Calculated properties

crystal; case; functional; remark; result
Ga substituting for Si at the TiSi(111)/Si(001) interface; at a coverage of 1.12 × 10¹⁴ atoms cm⁻²; DFT (r2SCAN); "the reference site may not be converged; an idealized interface; this method failed its lab check"; "segregation energy (from the interior of Si) -0.91 eV; segregation energy (from the interior of TiSi) -0.71 eV; partition energy (inside TiSi less inside Si) -0.21 eV"
Zn incorporated on the Ga sublattice at the InAs-on-GaSb(001) interface; at a coverage of 1.33 × 10¹⁴ atoms cm⁻²; DFT (r2SCAN); -; segregation energy (from the interior of GaSb) -0.04 eV
substitutional Al on the Si site at the C49-TiSi2(131)/Si(111) interface; at a coverage of 1.3 × 10¹⁴ atoms cm⁻²; DFT (r2SCAN); "an idealized interface; this method failed its lab check"; "segregation energy (from the interior of Si) -1.25 eV; segregation energy (from the interior of C49-TiSi2) -0.13 eV; partition energy (inside C49-TiSi2 less inside Si) -1.13 eV; shift of the electron barrier (doped less clean) -0.07 eV"
Al substituting for Si at the WSi2(110)/Si(001) interface; at a coverage of 1.12 × 10¹⁴ atoms cm⁻²; hybrid DFT (HSE06); "an idealized interface; the same calculation in r2SCAN failed its lab check"; "segregation energy (from the interior of Si) -1.60 eV; segregation energy (from the interior of WSi2) -0.46 eV; partition energy (inside WSi2 less inside Si) -1.14 eV; shift of the electron barrier (doped less clean) -0.08 eV"
carbon replacing silicon at the interface between TiN(001) and Si(001); at a coverage of 1.35 × 10¹⁴ atoms cm⁻²; hybrid DFT (HSE06); "an idealized interface; the same calculation in r2SCAN failed its lab check"; segregation energy (from the interior of Si) -0.87 eV
H as an interstitial at the interface of MoSi2(110) on Si(111); 0.49×10¹⁴ per cm²; DFT (r2SCAN); "the contact is strongly strained; an idealized interface; this method failed its lab check"; "segregation energy (from the interior of Si) -1.71 eV; segregation energy (from the interior of MoSi2) -1.32 eV"
Ga in place of Ge or Si at the interface of Ge on Si(110); 1.59×10¹⁴ per cm²; DFT (r2SCAN); -; "segregation energy (from the interior of Si) -0.47 eV; segregation energy (from the interior of Ge) 0.07 eV; partition energy (inside Ge less inside Si) -0.54 eV"
In substituting for Ge at the NiGe(212)/Ge(001) interface; at a coverage of 1.55 × 10¹⁴ atoms cm⁻²; DFT (r2SCAN); "the contact is strongly strained; an idealized interface; this method failed its lab check"; "segregation energy (from the interior of Ge) -0.87 eV; segregation energy (from the interior of NiGe) -0.48 eV; partition energy (inside NiGe less inside Ge) -0.39 eV"
Sb incorporated on the As sublattice at the Al0.5Ga0.5As-on-GaAs(001) interface; at a coverage of 1.56 × 10¹⁴ atoms cm⁻²; DFT (r2SCAN); -; "segregation energy (from the interior of GaAs) 0.00 eV; segregation energy (from the interior of Al0.5Ga0.5As) -0.15 eV; partition energy (inside Al0.5Ga0.5As less inside GaAs) 0.15 eV; shift of the band offsets (Al0.5Ga0.5As less GaAs) 0.00 eV"
Bi incorporated on As or P sites at the In0.5Ga0.5P/GaAs(001) heterojunction interface; at a coverage of 1.56 × 10¹⁴ atoms cm⁻²; DFT (r2SCAN); -; "segregation energy (from the interior of GaAs) 0.00 eV; segregation energy (from the interior of In0.5Ga0.5P) -0.14 eV; partition energy (inside In0.5Ga0.5P less inside GaAs) 0.14 eV; shift of the band offsets (In0.5Ga0.5P less GaAs) 0.00 eV"
phosphorus impurity on the Si site at the 4H-SiC(0001)/Ti3SiC2(0001) interface; at a coverage of 3.05 × 10¹⁴ atoms cm⁻²; hybrid DFT (HSE06); "the reference site may not be converged; an idealized interface; the same calculation in r2SCAN failed its lab check on Si and Ge"; "segregation energy (from the interior of 4H-SiC) -1.51 eV; segregation energy (from the interior of Ti3SiC2) 1.15 eV; partition energy (inside Ti3SiC2 less inside 4H-SiC) -2.66 eV"
P substituting for Si at the TaSi2(10-10)/Si(001) interface; at a coverage of 1.12 × 10¹⁴ atoms cm⁻²; DFT (r2SCAN); "the contact is strongly strained; the reference site may not be converged; an idealized interface; this method failed its lab check"; "segregation energy (from the interior of Si) -0.95 eV; segregation energy (from the interior of TaSi2) -0.54 eV; partition energy (inside TaSi2 less inside Si) -0.41 eV"